DFT results

[HSE06] C (Fd-3m), interstitial Mn, charge +1 (remark: from a small supercell, whose images affect the defect strongly): distance from Mn to C (the 8th to 10th nearest C) = 1.95 Å, stretching force constant between Mn and C (the 8th to 10th nearest C) = 15.9 eV/Å²